Computed values

Crystal  Symmetry  Method  σ_abs/V for a small spherical nanoparticle in water at λ = 400–700 nm [μm²/μm³]  σ_abs/V for a small spherical nanoparticle in water at λ = 700–1350 nm [μm²/μm³]
orthorhombic Y₂PtAu₃  Pmm2, no. 25  r2SCAN  23  5.9
orthorhombic Ca₆Zn₅Sn  Immm, no. 71  r2SCAN  28  7.3